Simulation summary

Sr2TiGaO6 (Fm-3m), neutral Sr vacancy, 30-atom cell, from the pure elements by MACE-MPA-0 (machine-learned potential) → defect formation enthalpy ΔH$_{f}$ 8.30 eV
IrNi2 (I4/mmm), (001) surface, 5.1 Å film by HSE06 (remark: doubtful: it includes the strain energy of another functional's geometry) → γ$_{surf}$ 2.29 J/m^2
CoTi2S4 (C2/m) by PBEsol+DMFT → calculated bandgap energy 0.00 eV
BaCrO4 (I41/amd), (110) surface, 11.1 Å film by SCAN+rVV10 → VBM depth below vacuum 7.09 eV
Ca$_{3}$Sn(0001) surface (P6$_{3}$/m), film thickness 11.0 Å by vdW-DF3-opt1 (remark: doubtful: it includes the strain energy of another functional's geometry) → γ$_{surf}$ 0.75 J/m^2
Sr$_{2}$HgP$_{2}$ (Cmc2$_{1}$), Te at the P position (8-fold site), 1 out of 12 by OFR2 (remark: doubtful: it includes the strain energy of another functional's geometry) → substitutional energy -0.15 eV
SrAg$_{6}$Zn$_{6}$ (C2/m), neutral missing Zn atom (site 1 of 3), 26-atom host supercell, chemical potentials taken from the elemental phases by rev-vdW-DF2 (remark: doubtful: it includes the strain energy of another functional's geometry) → defect formation enthalpy ΔH$_{f}$ 0.81 eV
Fe$_{2}$CoPt$_{3}$ (P4/mmm), Ni at the Co position, 25% Ni doping by r²SCAN+rVV10 → DOS within ~0.4 eV of E$_{F}$ 0.679 states/eV per atom, spin polarization around the Fermi energy -56.46 %, net spin magnetisation per cell 37.1 μ_B, largest on-site spin moment 3.292 μ_B
ordered Mg$_{0.125}$Cd$_{0.5}$Zn$_{0.375}$O (P3m1), neutral O self-interstitial, 48-atom host supercell, chemical potentials taken from the elemental phases by BEEF-vdW (remark: doubtful: it includes the strain energy of another functional's geometry) → defect formation enthalpy ΔH$_{f}$ 1.51 eV
Y$_{2}$TiInN (P4/mmm), vanadium at the Ti position, 25% V doping by r2SCAN → DOS within ~0.4 eV of E$_{F}$ 0.428 states/eV per atom, spin polarization around the Fermi energy 7.62 %, net spin magnetisation per cell 7.826 μ_B, largest on-site spin moment 2.055 μ_B
B$_{5}$PAs$_{2}$Sb$_{2}$ (Imm2) by PET-OMat-S (machine-learned potential) → atomic volume 15.2 Å³/atom
V2WMo2 (R-3m) by r2SCAN → DOS within ~0.2 eV of E$_{F}$ 0.557 states/eV per atom
dimolybdenum carbide (Mo$_{2}$C), (11$\bar{2}$0)-oriented slab, about 10 Å thick, with chromium in place of the outermost molybdenum by PBEsol → magnetic moment per atom 0.35 μB/atom
Ti$_{6}$C$_{2}$O(001) surface (P4$_{2}$/mnm), film thickness 18.3 Å by HSEsol (remark: doubtful: it includes the strain energy of another functional's geometry) → γ$_{surf}$ 3.55 J/m^2
Fe3Co5Pd2 (P3m1) by PBEsol → DOS within ~0.4 eV of E$_{F}$ 1.261 states/eV per atom, spin polarization around the Fermi energy -44.74 %, largest on-site spin moment 2.665 μ_B
Ca$_{2}$Zn$_{3}$GaGe$_{4}$ (C222), Si at the Ge position (site 1 of 3), 1 out of 12 by r2SCAN → DOS within ~0.4 eV of E$_{F}$ 0.196 states/eV per atom